Simulation summary

Ti3Nb3W2Al4 (I4/mmm) by r2SCAN → average volume per atom 16.4 Å³/atom
Al5P2As3 (I-4m2) by r2SCAN → average volume per atom 21.9 Å³/atom